DFT results

When PbSn₂ZnTe₄ (No. 99) is calculated with PBEsol, the cell volume per atom is 29.8 Å³ per atom. When RhCu₇ (No. 187) is calculated with r2SCAN, the DOS within ~0.2 eV of EF is 0.375 states/eV per atom. When Ru₉Al (No. 187) is calculated with SevenNet-0 (machine-learned potential), the bulk modulus K is 268 GPa. When CdGaAlSe₃Te (No. 1) is calculated with HSE06, the computed VBM–CBM gap is 2.54 eV. When HHgOF (Pmn21) is calculated with r²SCAN-L, the conduction-band effective mass is 0.36 m_e. We ran RPA@r²SCAN on TiGe (Cmmm) and found that its formation energy from the elements is -0.44 eV per atom. When In2SnGeS4 (P2/m) is calculated with PBEsol, the formation energy from the elements is -0.38 eV per atom. We ran HSE06 on Zr₂NbSb (No. 123) and found that its DOS within ~0.2 eV of EF is 0.403 states/eV per atom and its ⟨vF⟩ is 5.517 10⁵ m/s. We ran PBEsol+SOC on Fe₂S₃ (No. 12) and found that its DOS within ~0.2 eV of EF is 0.866 states/eV per atom, its largest atomic spin magnetic moment is 2.653 Bohr magnetons and its highest atom-resolved orbital moment mL in absolute value is 0.068 Bohr magnetons. When Mn4FeNi3 (Pmmm) (+2% uniaxial strain along [010]) is calculated with PBEsol, the a-axis lattice constant is 2.859 Å, the lattice parameter b is 4.065 Å, the unit-cell edge length c is 8.011 Å, the calculated density is 8.055 g/cm^3, the average nearest-neighbor distance ⟨dNN⟩ is 2.450 Å and the minimum first-shell coordination distance d_min of Ni is 2.460 Å. When 2H-LiTaS2 (P63/mmc) (-0.5% uniaxial strain along [1-100]) is calculated with PBEsol, the computed VBM–CBM gap is 0.69 eV. When Y3RhPd2Ga3 (P-62m) (on the lattice of Sc3RhPd2Ga3) is calculated with r2SCAN, the DOS within ~0.2 eV of EF is 0.543 states/eV per atom. When Cu₆SnWS₈ (No. 216) is calculated with r2SCAN, the a-axis lattice constant is 10.81 Å, the calculated density is 4.949 g/cm^3 and the average nearest-neighbor distance ⟨dNN⟩ is 2.293 Å. When it is measured, a = 10.856 Å (kiddcreekite, X-ray diffraction) and the density is 4.917 g/cm³ (cubic, calculated from X-ray cell). When VCo5Cu2 (I4/mmm) is calculated with rMS-RPBEl (remark: doubtful), the total magnetic moment per atom is 0.77 μB/atom. When Ni2AuCuSn4 (P-31m) is calculated with PBEsol, the cell volume per atom is 18.4 Å³ per atom. When W₃NbSe₈ (No. 187) is calculated with PET-OMat-S (machine-learned potential) (remark: doubtful: it includes the strain energy of another functional's geometry), the formation energy from the elements is -0.60 eV per atom.